ωB97X-D3(BJ) run on gaseous BrO2⁺, singlet, cation of: bromine dioxide finished: Br–O distance (center to ligand) = 1.607 angstrom, O–Br–O interatomic angle = 112 °